{"compound": "rhombohedral BeCuAs", "space_group": "#166", "method": "PET-OMAD-S (machine-learned potential)", "remark": "without LO-TO splitting", "top zone-centre optical mode [1/cm]": 412}